Computed values

MgCr3VS8 (R3m) | HSE12 | total magnetic moment per atom 0.7 Bohr magnetons per atom
MnAl₃ (P4₂/mnm) | PBEsol+SOC | total magnetic moment per atom 0.2 Bohr magnetons per atom
FeIrNiGa (F4̄3m) | PBEsol+SOC | total magnetic moment per atom 0.9 Bohr magnetons per atom
chromium sulfide chloride (Pmmn) | HSE12 | total magnetic moment per atom 1.0 Bohr magnetons per atom